Simulation summary

ωB97M-V/SMD//B3LYP-D4 predicts that the second intermediate in the aqueous cleavage of the Si-B bond of SiH2(OH)-BH3⁻ (a cluster model of boron-doped silicon) by F⁻ with NH4⁺ (3 further explicit waters, etchant at 1 mol/L, its parts already together, direct path with no adduct; at this point: with the bond whole) has a WBI of the Si–B bond to the leaving group of 0.27, an IAO atomic charge at the Si centre of 1.25 e and a q_IAO(leaving B) of -0.36 e.